DFT results

PET-MAD-S 1.6 (machine-learned potential) run on Hf2Te2HF3 (Fmmm) finished: transverse speed of sound in a polycrystal = 2.446 km/s, elastic Debye temperature = 283.3 K
PBE run on Si6C5Ge (Cm, no. 8), neutral Cu in an interstitial position, 24 atoms/cell finished: largest shift of a host atom = 0.718 Å
PBEsol run on LaSiGeNbO8 (I-4m2, no. 119) finished: static dielectric constant = 19.6
PBE0@PBE run on β-Ga2O3 (100) (C2/m, no. 12), 11.9 Å thick film finished: theoretical band gap = 4.73 eV [experimental value: bulk Ga2O3 (β, C2/m): optical gap 4.7 eV (single crystal, (100) face, UV transmission)]
SevenNet-l3i5 (machine-learned potential) run on ordered Na2Si0.5Ge0.5O3 (Cm, no. 8) finished: bulk modulus = 58 GPa
SevenNet-l3i5 (machine-learned potential) run on graphite (C) (P63/mmc), neutral F interstitial, 48-atom cell, from the pure elements (remark: doubtful: it includes the strain energy of another functional's geometry) finished: formation energy = 0.62 eV
r2SCAN+SOC run on Al4WTi (010) (Amm2, no. 38), 3.9 Å thick film finished: density of states within about 0.2 eV of the Fermi level = 0.733 states/eV per atom
PBE run on WTaSi4 (Cmmm, no. 65) finished: volume = 14.2 Å³ per atom